First-principles data

1. CdMn2GeO6 (space group P-3m1, #164): optB88-vdW net magnetization 0.67 μB per atom